Crystal & Symmetry & System & Theory & Result \\
\hline
ordered YIn0.5Ga0.5O3 & P-6m2 & biaxially strained by +2% in the (0001) plane & MACE-MPA-0 (machine-learned potential) & energy relative to the unstrained structure 5.971 meV/atom; average in-plane stress (tensile positive) 3.342 GPa \\
ordered Si0.5Ge0.5 & Ama2 & -1% [010] uniaxial strain & GGA-PBEsol & energy relative to the unstrained structure 0.740 meV/atom; uniaxial normal stress (compression negative) -1.051 GPa \\
ordered PbZr0.5Ti0.5O3 & P4mm & +1% uniaxial deformation along [110], cell otherwise fixed & CHGNet 0.3.0 (machine-learned potential) & energy relative to the unstrained structure 0.721 meV/atom; uniaxial normal stress (compression negative) 1.640 GPa \\
anti-CdCl2-type Cs2O & R-3m & +2% (0001) biaxial strain, out-of-plane dimension fixed & PET-OMat-S (machine-learned potential) & energy relative to the unstrained structure 2.164 meV/atom; average in-plane stress (tensile positive) 0.486 GPa \\